Computed values

According to HSEsol, Ca4ZnSe5 [R3m] has a computed E$_{gap}$ of 2.42 eV.
According to r2SCANh, rhombohedral NdKO$_2$ [R$\bar{3}$m] (remark: 4f levels left out) has a computed E$_{gap}$ of 4.94 eV.
At the DD-RSH-CAM with spin-orbit coupling level, tetragonal ZnCdTe$_2$ [I$\bar{4}$2d] shows a computed E$_{gap}$ of 2.01 eV.
According to r²SCAN, orthorhombic NbScSi [Pnma] has a computed E$_{gap}$ of 0.00 eV.